| Crystal | System | Method | Remark | Result |
|---|---|---|---|---|
| β-Si3N4(0001) with 6.0 NH2/nm² and 6.0 NH/nm² | band of the antisymmetric N-H stretch of weakly hydrogen-bonded NH2 bonded to Si (3 modes per cell) at the reacting site before the step N-H* + Si(nPr)Cl3 → N-Si(nPr)Cl2* + HCl, 1.5 nm² cell | PBEsol | not checked against measurements; rough, from few k-points | infrared intensity (per cell, summed over both in-plane directions) 110 km/mol |
| baddeleyite (ZrO2) | Ni on the Zr site | r2SCAN with HSE06 band edges | a further charge may be stable; this method missed its lab check | highest stable charge 2 e; lowest stable charge -3 e |
| gaseous AlMe(iBu) | name: isobutyl(methyl)aluminium | binary-encounter-Bethe (BEB) theory on Hartree-Fock orbitals with an ωB97M-V threshold | not checked against measurements | electron-impact ionization rate coefficient (Maxwellian electrons, kT = 2 eV) 1.1e-15 m³/s; electron-impact ionization rate coefficient (Maxwellian electrons, kT = 3 eV) 5.8e-15 m³/s; electron-impact ionization rate coefficient (Maxwellian electrons, kT = 5 eV) 2.9e-14 m³/s; electron-impact ionization rate coefficient (Maxwellian electrons, kT = 10 eV) 1.3e-13 m³/s |
| wurtzite AlN | Ag on the Al site, charge -2 | HSE06 | from a small supercell, whose images affect the defect strongly | distance from Ag to N (the 3 nearest N) 2.21 Å; stretching force constant between Ag and N (the 3 nearest N) 5.7 eV/Å²; distance from Ag to N (the 4th nearest N) 2.22 Å; stretching force constant between Ag and N (the 4th nearest N) 4.9 eV/Å² |
| clean (001) surface of C54-TiSi2 | Hf(NO3)4 adsorbed, 1.57 nm² cell | transition-state theory on r2SCAN+rVV10 | not checked against measurements; a lower, reacted state exists; a structure isn't fully relaxed; includes a rearrangement of the surface; the slab has a lower form | Arrhenius activation energy of molecular desorption (250 °C) 3.85 eV; log10 of the prefactor of molecular desorption in s⁻¹ (250 °C) 19.6; log10 of the rate constant of molecular desorption in s⁻¹ (150 °C) -26.2; log10 of the rate constant of molecular desorption in s⁻¹ (250 °C) -17.4; log10 of the rate constant of molecular desorption in s⁻¹ (350 °C) -11.5; log10 of the rate constant of molecular desorption in s⁻¹ (450 °C) -7.3 |
| Rh-site vacancy at the Al/Rh-terminated surface of the CsCl-type RhAl(211) slab | ideal cut | r2SCAN | this method missed its lab check on pure metals' adatoms; uses lower magnetic states in which it wasn't relaxed; this ideal face wouldn't be stable in equilibrium | migration barrier (along [01-1]) 2.45 eV; migration barrier (across [01-1]) 3.11 eV |
| diamond cubic Si | complex of the C interstitial and the O interstitial, charge 0, Cs symmetry, local vibrational mode: the 3rd highest of 5 | HSE06 at r2SCAN's lattice | - | harmonic wavenumber (64-site cell, one k-point) 760 cm-1 |
| hydroxylated α-Al2O3(0001) (15.3 bridging OH/nm²) | Al atom (in AlCl2; bonded to 2 Cl, and to 3 O of the surface) of the adsorbed product of the step O-H* + AlCl3 → O-AlCl2* + HCl, coverage 0.73 per nm² | r2SCAN+rVV10 | the product may have lower forms | shortest bond length Al-Cl 2.27 Å; longest bond length Al-Cl 2.29 Å; shortest bond length Al-O (to the surface) 1.73 Å; longest bond length Al-O (to the surface) 1.97 Å; height above the adsorbate-free surface's top heavy atom 1.0 Å |
| pair of neutral O and Si atoms in vacuum | lowest electronic state found, relative to the separate atoms | scalar-relativistic LDA | not checked against measurements | interaction energy (0.8 Å apart) 66.72 eV; interaction energy (0.9 Å apart) 33.88 eV; interaction energy (1 Å apart) 13.78 eV; interaction energy (1.1 Å apart) 2.111 eV; interaction energy (1.2 Å apart) -4.380 eV; interaction energy (1.3 Å apart) -7.757 eV |
| SiH2Cl2 adsorbed on GaN(0001), with OH on three in four of the top Ga atoms and H2O on the rest | coverage 0.95 per nm², reacted: split into SiOH3Cl (with OH from the surface, unbound) and Cl (on Ga), 1 Si-Cl bond opened | RPBE-D3//r2SCAN+rVV10 | not checked against measurements; the slab has an unscreened polarization field; the surface is metastable, as it has a lower form; other products may be lower | reactive adsorption energy from the gas (negative if exothermic) -0.96 eV |
| underdense amorphous InGaZnO4 of density 5.53 g/cm³ | In atom (bonded to 5 O at 2.05 to 2.22 Å), defect-free, quenched sample 3 | r2SCAN with semicore states | such values missed their lab check, which had only other elements; a learned potential made the glass | quadrupole coupling C_Q of ¹¹⁵In 168 MHz |
| formation of NH2NH* and H* from N2H4* on the Ru(0001) slab with Cp preadsorbed at a surface density of 1.9 nm⁻² | 1.59 nm² cell | rev-vdW-DF2 | this method missed its lab check on clean surfaces' barriers; the clean surface's cell may differ in width | energy of the transition state less that on the clean surface, both relative to the gas 0.41 eV |